Calculated properties

r²SCAN predicts that H_i defect in amorphous In-Zn oxide, cation ratio In:Zn = 1:3 (Fermi level at the conduction band minimum, against ½H2) (remark: a learned potential made the glass; not checked against measurements) has a std. dev. of formation energy over sites, q = +1 of 0.20 eV.
HISS predicts that interstitial H in amorphous InGaZnO4 (cooled at 270 K/ps) (Fermi level at the conduction band minimum, against ½H2) (remark: a learned potential made the glass; not checked against measurements; some of its traps are shallow in r2SCAN, and may ionise in a larger cell) has a std. dev. of formation energy over sites, q = -1 of 0.48 eV.
HSE06 (relaxed in HSE06) predicts that H interstitial in 3:1:2 (In:Ga:Zn) amorphous In-Ga-Zn oxide (Fermi level at the conduction band minimum, against ½H2) (remark: a learned potential made the glass; not checked against measurements) has a std. dev. of formation energy over sites, q = +1 of 0.21 eV and a standard deviation of E_form across sites for q = -1 (only the hydride included at q = -1) of 0.32 eV.
r²SCAN predicts that N on O's site in amorphous In2O3 (Fermi level at the conduction band minimum, against ½N2 and ½O2) (remark: a learned potential made the glass; not checked against measurements, and a related check on crystals missed; a single hole may be bound too weakly) has a std. dev. of formation energy over sites, q = 0 of 0.24 eV.
r²SCAN gives a substitutional H on an O site in amorphous indium zinc oxide (In/Zn = 1/5) (Fermi level at the conduction band minimum, against ½O2 and ½H2) (remark: a learned potential made the glass; not checked against measurements; some of its traps are shallow in r2SCAN, and may ionise in a larger cell) a std. dev. of formation energy over sites, q = -1 of 0.51 eV.
HSE06 gives V_O containing one H in amorphous In_1Ga_1Zn_2O_x (Fermi level at the conduction band minimum, against ½O2 and ½H2) (remark: a learned potential made the glass; not checked against measurements; some of its traps are shallow in r2SCAN, and may ionise in a larger cell) a std. dev. of formation energy over sites, q = -1 of 0.52 eV.
HSE06 (relaxed in HSE06) gives F on O's site in amorphous In-Zn oxide (In:Zn = 5:1) (Fermi level at the conduction band minimum, against ½F2 and ½O2) (remark: a learned potential made the glass; not checked against measurements; some sites trap no further electrons) a std. dev. of formation energy over sites, q = +1 of 0.24 eV.
HSE06 predicts that an O vacancy with two H inside, in amorphous InZnO (cation ratio In:Zn = 2:1) (Fermi level at the conduction band minimum, against ½O2 and ½H2) (remark: a learned potential made the glass; not checked against measurements) has a std. dev. of formation energy over sites, q = +2 of 0.34 eV and a std. dev. of formation energy over sites, q = 0 of 0.30 eV.
r²SCAN gives the Cl-for-O substitution in amorphous In-Ga oxide with 1 In to every 1 Ga (Fermi level at the conduction band minimum, against ½Cl2 and ½O2) (remark: a learned potential made the glass; not checked against measurements; some of its traps are shallow in r2SCAN, and may ionise in a larger cell) a std. dev. of formation energy over sites, q = -1 of 0.51 eV.
HISS gives a substitutional H on an O site in amorphous gallium zinc oxide (Ga/Zn = 1/1) (Fermi level at the conduction band minimum, against ½O2 and ½H2) (remark: a learned potential made the glass; not checked against measurements; some of its traps are shallow in r2SCAN, and may ionise in a larger cell) a std. dev. of formation energy over sites, q = -1 of 0.47 eV.
HSE06 predicts that H_i defect in amorphous In-Ga oxide, cation ratio In:Ga = 2:1 (Fermi level at the conduction band minimum, against ½H2) (remark: a learned potential made the glass; not checked against measurements; some of its traps are shallow in r2SCAN, and may ionise in a larger cell) has a std. dev. of formation energy over sites, q = -1 of 0.41 eV.
HSE06 gives V_O in a-In-Ga-Zn-O (In:Ga:Zn = 5:1:6) (Fermi level at the conduction band minimum, against ½O2) (remark: a learned potential made the glass; not checked against measurements; some of its traps are shallow in r2SCAN, and may ionise in a larger cell) a std. dev. of formation energy over sites, q = 0 of 0.42 eV.
HSE06 gives H interstitial in 2:2:1 (In:Ga:Zn) amorphous In-Ga-Zn oxide (Fermi level at the conduction band minimum, against ½H2) (remark: a learned potential made the glass; not checked against measurements) a std. dev. of formation energy over sites, q = +1 of 0.25 eV and a standard deviation of E_form across sites for q = -1 (only the hydride included at q = -1) of 0.40 eV.
r²SCAN gives V_O containing one H in amorphous In_10Ga_1Zn_1O_x (Fermi level at the conduction band minimum, against ½O2 and ½H2) (remark: a learned potential made the glass; not checked against measurements) a std. dev. of formation energy over sites, q = +1 of 0.32 eV.
DD-PBE0 predicts that an O vacancy holding one H in amorphous Ga-Zn oxide (Ga:Zn = 1:2) (Fermi level at the conduction band minimum, against ½O2 and ½H2) (remark: a learned potential made the glass; not checked against measurements) has a std. dev. of formation energy over sites, q = +1 of 0.36 eV.
HSE06 (relaxed in HSE06) predicts that V_O in a-In-Ga-Zn-O (In:Ga:Zn = 1:3:6) (Fermi level at the conduction band minimum, against ½O2) (remark: a learned potential made the glass; not checked against measurements) has a std. dev. of formation energy over sites, q = +2 of 0.68 eV.
DD-PBE0 predicts that Cl on O's site in amorphous Ga2O3 (Fermi level at the conduction band minimum, against ½Cl2 and ½O2) (remark: a learned potential made the glass; not checked against measurements) has a std. dev. of formation energy over sites, q = +1 of 0.52 eV and a std. dev. of formation energy over sites, q = -1 of 0.65 eV.
HISS gives O_i defect in amorphous In-Zn oxide, cation ratio In:Zn = 1:2 (Fermi level at the conduction band minimum, against ½O2) (remark: a learned potential made the glass; not checked against measurements, and a related check on crystals missed) a std. dev. of formation energy over sites, q = 0 of 0.25 eV and a std. dev. of formation energy over sites, q = -2 of 0.50 eV.
DD-PBE0 gives the N-for-O substitution in amorphous In-Ga oxide with 1 In to every 2 Ga (Fermi level at the conduction band minimum, against ½N2 and ½O2) (remark: a learned potential made the glass; not checked against measurements, and a related check on crystals missed) a std. dev. of formation energy over sites, q = +1 of 0.47 eV and a std. dev. of formation energy over sites, q = -1 of 0.43 eV.
HSE06 (relaxed in HSE06) predicts that interstitial H in amorphous In-Ga-Zn oxide (In:Ga:Zn = 1:4:1) (Fermi level at the conduction band minimum, against ½H2) (remark: a learned potential made the glass; not checked against measurements) has a std. dev. of formation energy over sites, q = +1 of 0.27 eV and a standard deviation of E_form across sites for q = -1 (only the hydride included at q = -1) of 0.41 eV.
HISS gives V_O in a-In-Ga-Zn-O (In:Ga:Zn = 2:1:1) (Fermi level at the conduction band minimum, against ½O2) (remark: a learned potential made the glass; not checked against measurements) a std. dev. of formation energy over sites, q = +2 of 0.77 eV.
HSE06 predicts that V_O containing one H in amorphous In_1Ga_1Zn_4O_x (Fermi level at the conduction band minimum, against ½O2 and ½H2) (remark: a learned potential made the glass; not checked against measurements; some of its traps are shallow in r2SCAN, and may ionise in a larger cell) has a std. dev. of formation energy over sites, q = -1 of 0.47 eV.
r²SCAN gives the F-for-O substitution in amorphous In-Ga oxide with 3 In to every 1 Ga (Fermi level at the conduction band minimum, against ½F2 and ½O2) (remark: a learned potential made the glass; not checked against measurements; some sites trap no further electrons) a std. dev. of formation energy over sites, q = +1 of 0.39 eV.
DD-PBE0 predicts that Cl on O's site in amorphous In-Ga-Zn oxide (In:Ga:Zn = 3:1:1) (Fermi level at the conduction band minimum, against ½Cl2 and ½O2) (remark: a learned potential made the glass; not checked against measurements; the sites that gave a value needn't be typical; some sites trap no further electrons; some of its traps are shallow in r2SCAN, and may ionise in a larger cell) has a std. dev. of formation energy over sites, q = -1 of 0.85 eV.
HSE06 (relaxed in HSE06) predicts that a substitutional H on an O site in amorphous indium gallium oxide (In/Ga = 1/5) (Fermi level at the conduction band minimum, against ½O2 and ½H2) (remark: a learned potential made the glass; not checked against measurements) has a std. dev. of formation energy over sites, q = +1 of 0.37 eV.
DD-PBE0 gives F interstitial in 3:2:1 (In:Ga:Zn) amorphous In-Ga-Zn oxide (Fermi level at the conduction band minimum, against ½F2) (remark: a learned potential made the glass; not checked against measurements) a std. dev. of formation energy over sites, q = -1 of 0.27 eV.
HSE06 predicts that O interstitial in 4:1:1 (In:Ga:Zn) amorphous In-Ga-Zn oxide (Fermi level at the conduction band minimum, against ½O2) (remark: a learned potential made the glass; not checked against measurements, and a related check on crystals missed) has a std. dev. of formation energy over sites, q = 0 of 0.27 eV and a std. dev. of formation energy over sites, q = -2 of 0.39 eV.
r²SCAN predicts that an O vacancy with two H inside, in amorphous InZnO (cation ratio In:Zn = 1:1) (Fermi level at the conduction band minimum, against ½O2 and ½H2) (remark: a learned potential made the glass; not checked against measurements) has a std. dev. of formation energy over sites, q = +2 of 0.30 eV and a std. dev. of formation energy over sites, q = 0 of 0.52 eV.
HSE06 (relaxed in HSE06) predicts that V_O in a-In-Ga-Zn-O (In:Ga:Zn = 2:1:3) (Fermi level at the conduction band minimum, against ½O2) (remark: a learned potential made the glass; not checked against measurements; some of its traps are shallow in r2SCAN, and may ionise in a larger cell) has a std. dev. of formation energy over sites, q = 0 of 0.39 eV.
DD-PBE0 gives an O vacancy occupied by two H in amorphous In-Ga-Zn oxide with In:Ga:Zn = 4:2:3 (Fermi level at the conduction band minimum, against ½O2 and ½H2) (remark: a learned potential made the glass; not checked against measurements) a std. dev. of formation energy over sites, q = +2 of 0.37 eV and a std. dev. of formation energy over sites, q = 0 of 0.44 eV.